Calculated properties

Within r²SCAN+D3(BJ)-ATM+SOC, AgZnSH (R-3m, #166) is found to have a formation enthalpy of -0.20 eV per atom.

Within r2SCAN, AgMgInS3 (Cm, #8) is found to have a formation enthalpy of -0.94 eV per atom.

In3BP3Sb (Amm2, #38) was studied in PBEsol, where its formation enthalpy equals -0.01 eV per atom.

Ga2AlB2Sb5 (R3m, #160) was studied in MACE-MPA-0 (machine-learned potential), where its formation enthalpy equals 0.19 eV per atom.

Within TPSS, Ca2PtPd (Fm-3m, #225) is found to have a formation enthalpy of -0.70 eV per atom.

Within vdW-DF2, Sn2CAs4 (Aea2) is found to have a formation enthalpy of 0.37 eV per atom.

Within LDA, Fe2CuAl3 (P4/mmm) (remark: doubtful: it includes the strain energy of another functional's geometry) is found to have a formation enthalpy of -0.41 eV per atom.

Hf2CS (R-3m, #166) was studied in HSE06 (remark: doubtful: it includes the strain energy of another functional's geometry), where its formation enthalpy equals -1.38 eV per atom.

Within r²SCAN+SOC, In2Ga2AlSb5 (R3m, #160) is found to have a formation enthalpy of -0.22 eV per atom.

Sc2HfGa5 (I4mm) was studied in PBEsol, where its formation enthalpy equals -0.56 eV per atom.

Within r2SCAN, Ba3SrBi2In2S10 (Cm) is found to have a formation enthalpy of -1.50 eV per atom.

Within LDA, Sc4Se5S (Pm) (remark: doubtful: it includes the strain energy of another functional's geometry) is found to have a formation enthalpy of -1.74 eV per atom.

La2Cu2GeSn (P-6m2, #187) was studied in LDA, where its formation enthalpy equals -0.62 eV per atom.

Within vdW-DF3-opt1, LaCuPdAu (Pmmm) is found to have a formation enthalpy of -0.33 eV per atom.

CsHTe (P21/m, #11) was studied in SG4, where its formation enthalpy equals -0.47 eV per atom.

ScIn2Al (I-4m2, #119) was studied in SevenNet-0 (machine-learned potential), where its formation enthalpy equals -0.27 eV per atom.